First-principles data

SnGeSi2O8 in P2/m, +3% uniaxial strain along [010] by GW (G0W0 from PBEsol) -> calculated minimum direct energy gap 3.942 eV
tetragonal BaCaTi2O6 in No. 123, -1% [001] uniaxial strain by PET-OMAD-S (machine-learned potential) -> volume per atom 11.9 Å³ per atom